Simulation summary

Task: estimate the r²SCAN on r²SCAN+rVV10 geometries result for a surface Hf atom (bonded to 6 O, and to N of the adsorbate; 1.5 Å below the adsorbate-free surface's top heavy atom) beside intact adsorbed trimethyl(pyrrolidino)silane on hydroxylated m-HfO2(-111) with terminal and bridging OH coverages of 2.3 and 2.3 nm⁻² (surface coverage 0.76 nm⁻²).
Answer: Q_Bader of Hf (ground state) 2.66 e and Bader charge of Hf with the core hole (hole charge included) 2.78 e